Simulation summary

tetragonal rutile SnO2, Al_{Sn}–V_{O}, charge +2, spin 1/2, about Cs symmetry, nucleus: Sn with 6 O at 2.04 to 2.10 Å, 4.91 Å from the atom with the most spin, mean of 2 alike by r2SCAN on HSE06 geometries (remark: the isotropic part lacks core polarization) => isotropic ¹¹⁹Sn hyperfine coupling constant A_iso 16.9 MHz, axial component b of the tin-119 hyperfine tensor (A∥ = A_iso + 2b) -0.30 MHz